1. CaNd3ON3 in P4/mmm: DFT (r2SCAN) formation energy per atom -1.97 eV per atom